First-principles data

crystal	space group	method	result
NiRh$_{5}$Pt$_{6}$	Immm, No. 71	r²SCAN	mean Bader basin volume (Ni) 10.1 Å³; mean Bader basin volume (Rh) 13.5 Å³; mean Bader basin volume (Pt) 15.8 Å³
W2MnB2	Immm	r²SCAN	mean Bader basin volume (W) 13.2 Å³; mean Bader basin volume (Mn) 9.4 Å³; mean Bader basin volume (B) 8.4 Å³
Mn$_{4}$ZnC$_{2}$P	P$\bar{6}$m2, No. 187	r²SCAN	mean Bader basin volume (Mn) 9.3 Å³; mean Bader basin volume (Zn) 16.2 Å³; mean Bader basin volume (C) 9.8 Å³; mean Bader basin volume (P) 14.9 Å³
BaCoUS3	Cmcm	r²SCAN	mean Bader basin volume (Ba) 26.0 Å³; mean Bader basin volume (Co) 13.2 Å³; mean Bader basin volume (U) 19.9 Å³; mean Bader basin volume (S) 26.5 Å³
Li$_{2}$SnGeSe$_{4}$	Cm, No. 8	r²SCAN+rVV10	mean Bader basin volume (Li) 4.0 Å³; mean Bader basin volume (Sn) 27.0 Å³; mean Bader basin volume (Ge) 15.1 Å³; mean Bader basin volume (Se) 35.9 Å³
Hf3FeRu2	P4/mmm	r²SCAN	mean Bader basin volume (Hf) 13.2 Å³; mean Bader basin volume (Fe) 17.2 Å³; mean Bader basin volume (Ru) 20.8 Å³
Y$_{2}$ZnIn	P4/mmm, No. 123	r²SCAN	mean Bader basin volume (Y) 18.1 Å³; mean Bader basin volume (Zn) 27.7 Å³; mean Bader basin volume (In) 34.2 Å³
C13H9CoNO5	Imma, No. 74	r²SCAN+rVV10	mean Bader basin volume (N) 9.3 Å³; mean Bader basin volume (H) 6.3 Å³; mean Bader basin volume (Co) 8.8 Å³; mean Bader basin volume (C) 10.4 Å³; mean Bader basin volume (O) 14.2 Å³